Compound	Space group	System	Theory	Electron work function [eV]
Sr2Cu2Zn	Immm	(100) slab, film 6.3 angstroms in thickness	DFT (LDA)	2.9
Ni2CuAl	I4/mmm	(100) slab, film 9.3 angstroms in thickness	DFT (LDA)	4.9